Calculated properties

r²SCAN run on Hf3Si3N8 in C2, In substituting for Si (site 2 of 2), 1 in 6 finished: energy of substitution = 2.05 eV
r²SCAN run on alpha′-Ag3In in Pm-3m, Li substituting for Ag, 1 in 24 finished: lattice constant a = 4.180 Å, mean dopant-site bond length (CN = 12) = 2.936 Å, relative change in volume per atom = -0.346 %
vdW-DF3-opt2 run on ordered Cs0.5K0.5HBr2 in I422 finished: E_form = -1.23 eV/atom
r²SCAN+rVV10 run on β-indium monoselenide, Re-on-Se substitution, 25% Re finished: lattice constant a = 3.907 Å, cell length c = 16.03 Å, mean dopant-site bond length (CN = 3) = 2.433 Å, relative change in volume per atom = -10.43 %
SevenNet-0 (machine-learned potential) run on MgInAl in P4/nmm (remark: doubtful: it relaxed to a cell whose proportions differ from the given one's by over 8%) finished: atomic volume = 21.9 Å³ per atom
optB88-vdW run on P2WO8 in P-1, S-on-O substitution (site 4 of 6), 1 in 32 finished: calculated widest gap in the density of states around EF = 1.714 eV, calculated gap between the highest occupied and lowest unoccupied levels = 1.714 eV
r²SCAN run on PtAuGa2 in Pmc21 finished: DOS within ~0.4 eV of EF = 0.262 states/eV per atom, polycrystalline shear modulus in the Voigt-Reuss-Hill approximation = 43.36 GPa, modulus of elasticity (Hill average) = 116.8 GPa, Poisson's ratio νH in the Hill approximation = 0.347, polycrystalline P-wave velocity = 3.744 km/s, S-wave velocity of the polycrystalline material = 1.813 km/s
HSE run on Hf4CN in I41md, P-on-N substitution, 1 in 6 finished: DOS within ~0.4 eV of EF = 0.358 states/eV per atom